Calculated properties

Within r²SCAN with spin–orbit coupling, C$_{24}$H$_{20}$AsI (I-4) is found to have a valence-band spin-splitting energy of 0.00 meV and a spin splitting of the conduction band of 0.00 meV. Within r²SCAN with spin–orbit coupling, CdSbS$_2$Cl (Pnma) is found to have a valence-band spin-splitting energy of 0.00 meV, a valence-band linear Rashba/Dresselhaus spin-splitting coefficient of 0.00 eV Å, a spin splitting of the conduction band of 0.00 meV and a spin-splitting strength α in the conduction band of 0.00 eV Å. Within r²SCAN with spin–orbit coupling, SrAlB$_3$O$_7$ (Cmme) is found to have a valence-band spin-splitting energy of 0.00 meV, a valence-band linear Rashba/Dresselhaus spin-splitting coefficient of 0.00 eV Å, a spin splitting of the conduction band of 0.00 meV and a spin-splitting strength α in the conduction band of 0.00 eV Å. Rb$_7$O$_2$Cl$_3$ (I4/mmm) was studied in r²SCAN with spin–orbit coupling, where its valence-band spin-splitting energy equals 0.00 meV, its valence-band linear Rashba/Dresselhaus spin-splitting coefficient equals 0.00 eV Å, its spin splitting of the conduction band equals 0.00 meV and its spin-splitting strength α in the conduction band equals 0.00 eV Å. Within r²SCAN with spin–orbit coupling, LiBaNb$_2$O$_6$F (I-4m2) is found to have a valence-band spin-splitting energy of 0.00 meV and a spin splitting of the conduction band of 0.00 meV. Within r²SCAN with spin–orbit coupling, Cu$_2$HgO (I4$_1$/amd) is found to have a valence-band spin-splitting energy of 0.00 meV, a valence-band linear Rashba/Dresselhaus spin-splitting coefficient of 0.00 eV Å, a spin splitting of the conduction band of 0.00 meV and a spin-splitting strength α in the conduction band of 0.00 eV Å. Within r²SCAN with spin–orbit coupling, Bi$_4$Ta$_2$O$_{11}$ (P-1) is found to have a valence-band spin-splitting energy of 0.00 meV, a valence-band linear Rashba/Dresselhaus spin-splitting coefficient of 0.00 eV Å, a spin splitting of the conduction band of 0.00 meV and a spin-splitting strength α in the conduction band of 0.00 eV Å. C$_{14}$H$_{20}$O$_2$ (P2$_1$/c) was studied in r²SCAN with spin–orbit coupling, where its valence-band spin-splitting energy equals 0.00 meV, its valence-band linear Rashba/Dresselhaus spin-splitting coefficient equals 0.00 eV Å, its spin splitting of the conduction band equals 0.00 meV and its spin-splitting strength α in the conduction band equals 0.00 eV Å.